Compound  Case  Theory  Remark  Isotropic hyperfine parameter A$_{iso}$ of ¹⁴N [MHz]  ¹⁴N anisotropic hyperfine constant b (A∥ = a + 2b) [MHz]  ¹⁴N quadrupole coupling constant e²qQ/h [MHz]  Spin-up minus spin-down electron count in the atom's Voronoi cell [electrons]
c-BN  antisite boron on the nitrogen sublattice, charge +3, spin 1/2, about C1 symmetry, nucleus: N with 5 B at 1.58 to 1.71 Å, 1.7 Å from the atom with the most spin  DD-PBE0 on HSE06 geometries  this charge is never the stable one  7.21  2.31  2.22  0.034